Computed values

MACE-MPA-0 (machine-learned potential) gives the neutral v_N defect in Nb2CN (space group R-3m) (relative to the pure elements, supercell of 28 atoms) a ΔE_f of 1.28 eV.

AM05 predicts that the neutral v_N defect (next to 4 Si) in GeSi5N8 (space group R-3m) (relative to the pure elements, supercell of 28 atoms) (remark: doubtful: it includes the strain energy of another functional's geometry) has a ΔE_f of 5.40 eV.

DFT (r2SCAN) gives the neutral Mn_Ni defect in C1b NiMnSb (relative to the pure elements, supercell of 24 atoms) (remark: doubtful: it includes the strain energy of another functional's geometry) a ΔE_f of 2.35 eV.

DFT-PBEsol gives a neutral O vacancy (site 1 of 6) in HfZr3O8 (space group Amm2) (24-atom cell, from the pure elements) a ΔE_f of 6.26 eV.

DFT-PBEsol gives the neutral v_Ge defect in SiGeO4 (space group Cmmm) (biaxially strained by -2.25% in the (001) plane (tetragonal {001}), cell of 24 atoms, relative to the elemental phases) a ΔE_f of 11.02 eV.

DFT-PBE predicts that the neutral Mg_K defect in K2MgZnF6 (space group Fm-3m) (relative to the pure elements, supercell of 30 atoms) has a ΔE_f of 2.42 eV.

PW91 gives the neutral v_Li defect in LiC (space group Immm) (32-atom supercell, Li-rich conditions) a ΔE_f of 4.23 eV.

r2SCAN+rVV10 gives a neutral Mo-on-Ti antisite in TiMoS2Se2 (space group P3m1) (24-atom cell, from the pure elements) a ΔE_f of 1.93 eV.

PET-OMAD-S+D3(BJ) (machine-learned potential) predicts that the neutral As_In defect (site 1 of 5) in In5AlAs6 (space group Cm) (relative to the pure elements, supercell of 36 atoms) has a ΔE_f of 1.54 eV.

PET-OMat-S (machine-learned potential) predicts that a neutral I interstitial in TlI (space group I4/mmm) (under +1% of biaxial strain in the (001) plane, 32-atom cell, I-rich) has a ΔE_f of 0.77 eV.

DFT (r2SCAN) gives the neutral Ar_i defect in scheelite lanthanum niobate (relative to the pure elements, supercell of 24 atoms) a ΔE_f of 4.91 eV.

DFT-PBEsol predicts that the neutral v_Bi defect in bismuth oxyselenide (Bi2O2Se) (space group I4/mmm) (relative to the pure elements, supercell of 25 atoms) (remark: doubtful) has a ΔE_f of 4.58 eV.

DFT-PBEsol predicts that a neutral O vacancy (site 1 of 2) in Li2TaNbO6 (space group R3) (40-atom cell, from the pure elements) (remark: doubtful: it includes the strain energy of another functional's geometry) has a ΔE_f of 6.34 eV.

PET-OMat-S (machine-learned potential) predicts that the neutral H_i defect in tetragonal rutile tin dioxide (24-atom supercell, Sn-rich conditions) has a ΔE_f of 0.24 eV.

PW91 predicts that a neutral In vacancy in In3GaAs4 (space group P-43m) (32-atom cell, from the pure elements) (remark: doubtful: it includes the strain energy of another functional's geometry) has a ΔE_f of 3.15 eV.

PET-MAD-S 1.6 (machine-learned potential) predicts that the neutral v_S defect (site 1 of 3) in Nb2S3Se (space group P3m1) (relative to the pure elements, supercell of 24 atoms) (remark: doubtful: it includes the strain energy of another functional's geometry) has a ΔE_f of 2.71 eV.

PBE+D3(BJ) predicts that the neutral v_Pt defect in SnPtS2Se2 (space group P3m1) (relative to the pure elements, supercell of 24 atoms) has a ΔE_f of 3.32 eV.

PBE+D3(BJ) predicts that the neutral N_i defect in Ag5Pb2O6 (space group P-31m) (relative to the pure elements, supercell of 26 atoms) (remark: doubtful: it includes the strain energy of another functional's geometry) has a ΔE_f of 2.87 eV.

PW91 predicts that the neutral v_In defect in InGa2As3 (space group Cm) (relative to the pure elements, supercell of 30 atoms) (remark: doubtful: it includes the strain energy of another functional's geometry) has a ΔE_f of 2.14 eV.

PET-OMat-S+D3(BJ) (machine-learned potential) gives a neutral In-on-As antisite (next to 2 Al and 2 Ga) in In2GaAlAs4 (space group Pmm2) (32-atom cell, from the pure elements) a ΔE_f of 2.56 eV.

DFT (r2SCAN) gives the neutral v_In defect (next to 2 In and 6 Ta) in Ta6In5 (space group P6_3/mmc) (44-atom supercell, Ta-rich conditions) (remark: doubtful: it includes the strain energy of another functional's geometry) a ΔE_f of 2.28 eV.

DFT (r2SCAN) predicts that the neutral v_S defect (site 2 of 3) in TaMoS3Se (space group P3m1) (relative to the pure elements, supercell of 24 atoms) (remark: doubtful: it includes the strain energy of another functional's geometry) has a ΔE_f of 3.21 eV.

PET-OMAD-S+D3(BJ) (machine-learned potential) predicts that the neutral v_S defect (site 1 of 2) in Ga4TeSeS2 (space group P3m1) (relative to the pure elements, supercell of 32 atoms) has a ΔE_f of 3.37 eV.

DFT-PBE predicts that the neutral Ti_Nb defect in TiNbSi4 (space group Amm2) (relative to the pure elements, supercell of 30 atoms) has a ΔE_f of -0.48 eV.